First-principles data

When the reaction MoOF4 → MoOF3* + F* at a full inhibitor layer of acetylacetone (enol) (bound by Hacac + OH* → C5H7O2* + H2O; 3.6 per nm²), less one molecule per cell, on a-Al2O3 with an OH site density of 7.2 sites/nm² (1.11 nm² surface unit cell) is calculated with r2SCAN+rVV10 (remark: not checked against measurements; in the adsorbed product the ligand only bridges to the surface; one patch of a glass that a learned potential made; the slab has a lower form), the reaction energy from the separated reactants to the adsorbed products is -1.67 eV.

We ran DFT (r2SCAN) on the Zn_{Pb} defect in tetragonal perovskite PbTiO3 and found that its unpaired-electron count n_unp at a net charge of +1 is 1 and its unpaired-electron count n_unp at a net charge of 0 is 0.0.

When cyclo[CCH2CH2CHCH(O)CH2CH2CH]_ad + O_ad → cyclo[CCCH2CH2CH(O)CHCH2CH2]_ad + OH_ad on the (211) surface of Ir is calculated with harmonic transition-state theory on r2SCAN+rVV10//rev-vdW-DF2 (remark: the same calculation in rev-vdW-DF2 missed its lab check on barriers), the log10(kf/s⁻¹) at 200 °C, per site at unit coverages is -4.6, the log10(kf/s⁻¹) at 300 °C, per site at unit coverages is -1.5, the log10(kf/s⁻¹) at 400 °C, per site at unit coverages is 0.6 and the log10 of the reverse rate coefficient in s⁻¹ per surface site at 300 °C, for unit coverages of the reacting species is -5.4.

We ran transition-state theory on rev-vdW-DF2//r2SCAN+rVV10 on the reaction O-H* + MoCl5 → O-MoCl4* + HCl at a full inhibitor layer of trimethoxy(propyl)silane (bound by Si(nPr)(OMe)3 + H* → SiC5H13O2* + CH4O; 2.8 per nm²) on amorphous SiO2 with 4.1 OH per nm² (1.45 nm² cell, gas at 10 Pa) (remark: not checked against measurements; a higher saddle may lie on the way; one patch of a glass that a learned potential made; the slab has a lower form; with estimated vibrations) and found that its log10 of the site-normalized net reaction rate in s⁻¹ at 250 °C, with competing channels neglected is -26.8, its log10 of the site-normalized net reaction rate in s⁻¹ at 400 °C, with competing channels neglected is -20.9 and its log10 of the site-normalized net reaction rate in s⁻¹ at 550 °C, with competing channels neglected is -17.2.

We ran r2SCAN + T-matrix and Boltzmann transport on interstitial Fe in wurtzite AlN [P63mc] (charge +2, no free-carrier scattering, 1e20 defects/cm³, averaged over directions) (remark: this method missed its lab check on dopants that give free carriers; the defect's scattering is probably a little low) and found that its lattice thermal conductivity (LTC) at T = 200 K is 257 W/(m·K), its lattice thermal conductivity (LTC) at T = 400 K is 131 W/(m·K) and its lattice thermal conductivity (LTC) at T = 600 K is 91.3 W/(m·K).

When the Au_{W} defect in WN [Pm-3m] is calculated with PBEsol on r2SCAN geometries (remark: not checked against measurements), the dissolution energy of Au with elemental bulk Au and W as reference states is 5.13 eV.

We ran CCSD(T)//ωB97X-D3(BJ) on the Co(NO)(OH2) + CO dissociation channel of the isolated Co(CO)(NO)(OH2) molecule (remark: not checked against measurements; some of this molecule's thresholds have a large triples correction) and found that its bond dissociation energy (BDE) at 0 K is 1.60 eV.

We ran RPBE on Os on Co's site at the basal ⟨a⟩ edge dislocation in Co [P63/mmc] (Burgers vector 1/3⟨11-20⟩, line along ⟨1-100⟩, glide plane (0001), one defect per 8.7 Å of line) (remark: the same calculation in r2SCAN missed its lab check in other metals) and found that its binding energy to the dislocation (positive = attractive) is 0.14 eV.

When aqueous-phase [Pt(C2H3N3)(OH)(H2O)2]+ (square planar, singlet, ligand bound by 1 ring N, protonated at ring N; ligand, in any protonation state: 1,2,4-triazole) is calculated with B3LYP-D4/C-PCM with no outer waters, the largest harmonic wavenumber is 3784 cm-1.

When an Al atom (in C2H6Al; bonded to 2 C, and to 3 Rh of the surface) of reacted AlHMe2 (split into C2H6Al (on Rh) and H (on Rh)) on clean Rh(111) surface (coverage 1.01 × 10¹⁴ cm⁻²) is calculated with r2SCAN+rVV10 (remark: other products may be lower), the minimum Al–C bond length is 1.94 Å, the maximum bond distance r_max(Al–C) is 2.34 Å, the shortest adsorbate–surface Al–Rh distance is 2.43 Å, the longest Al–Rh(surf) bond length is 2.49 Å and the z coordinate relative to the highest non-hydrogen atom of the slab without adsorbate is 2.0 Å.

We ran hybrid DFT (HSE06) on W_Ga with added H near the a-HfO2/a-InGa3Zn2O8 interface (depth in a-InGa3Zn2O8 = 5.8 Å, relative to interface 1) (remark: one site in one model) and found that its integrated spin density in charge state +4 is 0.00 μ_B.

We ran scalar-relativistic r2SCAN on an isolated pair of neutral K and Ge atoms (lowest electronic state found) and found that its energy of the highest occupied orbital at an internuclear distance of 1.8 Å is -2.81 eV, its energy of the highest occupied orbital at an internuclear distance of 2 Å is -2.73 eV, its energy of the highest occupied orbital at an internuclear distance of 2.2 Å is -3.07 eV, its energy of the highest occupied orbital at an internuclear distance of 2.4 Å is -3.27 eV and its energy of the highest occupied orbital at an internuclear distance of 2.6 Å is -3.41 eV.

We ran HISS on oxygen vacancy near the a-Al2O3/a-InGa3Zn2O8 interface (1.9 Å into the amorphous Al2O3 from interface 2, total charge +2, reaction: H in the O vacancy + H on a nearby anion → the vacancy + H2) (remark: one path at one site in one model; not checked against measurements) and found that its energy barrier from the initial state to the transition state is 1.19 eV, its ETS − EFS is 0.61 eV and its energy difference between final and initial states, E_f − Ei is 0.58 eV.

When TiO2:Sc (rutile, 2 Sc_Ti + 1 V_O in 12 f.u.) (minimum-energy configuration among those sampled, fully optimized, Pm symmetry, axes as in undistorted rutile, ordered a ≤ b) is calculated with PBEsol on r2SCAN+rVV10 geometries (remark: this method missed its lab check; the rutile cell can't hold a distortion that may lower it), the optical dielectric constant ε_opt (E ∥ a) is 6.22, the ε∞ along b is 6.22 and the optical permittivity ε∞ along c is 6.99.

When the reaction Mo(NtBu)2(NMe2)2 → Mo(NtBu)2(NMe2)* + NMe2* (Mo(NtBu)2(NMe2)2 = bis(tert-butylimido)bis(dimethylamido)molybdenum) at a full inhibitor layer of acetic acid (bound by AcOH → C2H3O* + O* + ½ H2; 3.9 per nm²) on bare Mo(110) (1.54 nm² cell, gas at 10 Pa) is calculated with transition-state theory on r2SCAN+rVV10 (remark: not checked against measurements; from a constrained structure, not a true saddle; the product can fall back, so it assumes a further step that takes 1 s; with estimated vibrations), the log10 of the site-normalized net reaction rate in s⁻¹ at 150 °C, with competing channels neglected is -26.6, the log10 of the site-normalized net reaction rate in s⁻¹ at 250 °C, with competing channels neglected is -25.2 and the log10 of the site-normalized net reaction rate in s⁻¹ at 350 °C, with competing channels neglected is -24.3.

We ran G₀W₀@r2SCAN + r2SCAN relaxation energies on interstitial Pd in ZrO2 [Pca21] (remark: a lower state may be missing; less sure for a partly filled d or f shell; an unsure finite-size correction; the host's gap may be too narrow; not converged with the cell's size; not checked against measurements) and found that its charge-state transition level (4+/2+) referenced to the VBM is 1.15 eV.